r2SCAN+rVV10 predicts that C7H13Cl2Mo2NO6 (space group P-1) has a N-site Vzz of 1.82 ×10²¹ V/m², an electric field gradient asymmetry η at the nitrogen nucleus of 0.32, a magnitude of CQ(N) of 0.899 MHz and a highest nuclear quadrupole resonance frequency of nitrogen of 0.746 MHz. r2SCAN predicts that copper barium tin sulfide (space group No. 5) has an E_f of -0.94 eV atom⁻¹.